Calculated properties

According to r2SCAN+rVV10, the reaction H* + H* → H2(g) (recombinative desorption) at two neighbouring top atoms (Ga-H and Ga-H) on H-terminated In0.25Ga0.75N(0001) (θ(H) = 3/4, in-plane cell area 1.11 nm²) (remark: one random arrangement of the alloy) has a ΔE_ZPE of activation of -0.09 eV and a ZPE correction to the reaction energy, with separated products as the final state of -0.15 eV.
At the r2SCAN on r2SCAN+rVV10 geometries level, a surface W atom (bonded to 10 W, and to F of the adsorbate; 0.1 Å above the adsorbate-free surface's top heavy atom; one of 7 alike) beside the adsorbed product of the step WF5* → WF4* + F* (earlier: WF6 dissociates at its bond to F) on bare W(110) slab (0.88 nm⁻² coverage) (remark: the product may have lower forms) shows a ground-state Bader charge of W of 0.28 e, a Bader charge of W with the core hole (hole charge included) of -0.30 e and a CLS_max − CLS_min for W 4f7/2 over like atoms (initial state) of 0.17 eV.
According to r2SCAN + T-matrix, a B_i center in cubic gallium arsenide (q = +1) (remark: not checked against measurements; the defect's scattering is probably a little low; a charged defect's resonance can depend on the cell's size) has a lowest resonance frequency of phonon scattering from scattering phase shifts, sharp and broad resonances alike of 1.8 THz.
At the optB88-vdW//rev-vdW-DF2 level, Rh(CO) adsorbed on the Rh(100) surface (remark: the same calculation in rev-vdW-DF2 missed its lab check) shows a formation energy referenced to solid Rh and gas-phase CH4, H2O and H2 of 1.49 eV.
According to r2SCAN on r2SCAN+rVV10 geometries, a surface Hf atom (bonded to 6 O, and to F of the adsorbate; 1.6 Å below the adsorbate-free surface's top heavy atom) beside intact adsorbed SiF2 on surface-hydroxylated m-HfO2(-111) (2.3 OH_t and 2.3 OH_br per nm²) (0.76 nm⁻² coverage) has a ground-state Bader charge of Hf of 2.68 e and a Bader charge of Hf with the core hole (hole charge included) of 2.81 e.
According to r2SCAN ΔSCF on r2SCAN+rVV10 geometries, an N atom (bonded to H, C and N; donating an H bond to O) of intact adsorbed 1,2,4-triazole on hydroxylated monoclinic ZrO2(-111), with 4.5 bridging OH per nm² (coverage 0.75 per nm²) (remark: its lab check passed, but had no case like this) has a N 1s BE (vs. E_vac of the adsorbate-free surface, one-point calibration to experiment) of 406.22 eV.
At the transition-state theory on r2SCAN+rVV10 level, a single Nb atom adsorbed at an A-type, square-microfaceted step of Cu(111) (remark: this method missed its lab check on barriers; the adatom is metastable, as it's lower once it enters or rearranges the surface; only a scale, as the barrier is under 3 kT) shows a terrace diffusion hop rate per path at 25 °C of 2e+11 s⁻¹, a terrace diffusion hop rate per path at 100 °C of 3e+11 s⁻¹, a terrace diffusion hop rate per path at 250 °C of 4.9e+11 s⁻¹ and a terrace diffusion hop rate per path at 400 °C of 6.4e+11 s⁻¹.
At the hybrid DFT (HSE06) level, the Li_Ga–Ti_Ga pair in β-gallium oxide (charge +1, spin 1, on the Ga site with 4 O at a mean 1.84 Å and the Ga site with 6 O at a mean 2.00 Å, about C1 symmetry, nucleus: O with 2 Ga at 1.89 to 2.01 Å and 1 Li at 1.95 Å, 3.06 Å from the atom with the most spin) shows a ¹⁷O A-tensor eigenvalue of smallest magnitude of 29.5 MHz, an intermediate-magnitude principal value of the ¹⁷O hyperfine tensor of 30.6 MHz, a largest-magnitude principal value of the ¹⁷O hyperfine tensor of -154 MHz and a core-polarization contribution to the ¹⁷O isotropic hyperfine coupling constant of 52.5 MHz.